First-principles data

Rh (Fm-3m), Os on Rh's site at the top of the slip by 1/6[11-2] on (111) by r²SCAN (remark: not checked against measurements) => segregation energy (on the site nearest the fault plane, negative if bound) 0.097 eV, segregation energy (on the lowest site near the fault, negative if bound) -0.057 eV, change in the fault energy per 1% of sites (estimated for a dilute random solution) 1.6 mJ/m²
a-InGaZnO4 at a low density of 5.24 g/cm³, Ga atom (neighbours O at 1.83, 1.85 and 1.93 Å; H at 1.57 Å; nearest metal Ga at 2.99 Å; 1.57 Å from the defect) at an O vacancy holding two H (charge 0; as two H on metals; the missing O was bonded to 2 Ga and 1 Zn; nearest metals Zn at 1.7 Å, Ga at 2.0 Å, Ga at 2.7 Å, Zn at 2.8 Å and Zn at 3.5 Å) by LAK ΔSCF on r²SCAN geometries (remark: not checked against measurements; a learned potential made the glass; includes a lasting rearrangement of the glass) => core-level Ga 2p binding-energy shift (relative to its element's mean in the defect-free film) 0.22 eV